Calculated properties

| formula | space group | case | functional | remark | result |
|---|---|---|---|---|---|
| ordered In0.5Al0.5P | R3m | +2% isotropic strain within the (11-20) plane | r²SCAN | - | mean atomic volume 23.7 Å^3/atom |
| CuNiSr2Sb2 | P-6m2 | -2.4% isotropic strain within the (0001) plane | HSE06 | without LO-TO splitting | highest phonon wavenumber at q = 0 (without LO–TO splitting) 233 cm-1 |
| GaAuZr6 | Pm-3 | - | rSCAN | - | mean atomic volume 20.7 Å^3/atom |
| ScMgB4 | Pmmm | superlattice period 1 + 1 | PET-MAD-S 1.6 (machine-learned potential) | - | bulk modulus 143 GPa |
| HfMnH6 | R-3m | - | r²SCAN | without LO-TO splitting | highest phonon wavenumber at q = 0 (without LO–TO splitting) 1972 cm-1 |
| InSrAs | P3m1 | - | r²SCAN | - | calculated direct band gap 0.763 eV |
| PbZnP2 | P-4m2 | - | PET-MAD-S 1.6 (machine-learned potential) | - | mean atomic volume 24.0 Å^3/atom |
| VNbW2Te8 | Imm2 | - | rVV10 | - | mean atomic volume 27.1 Å^3/atom |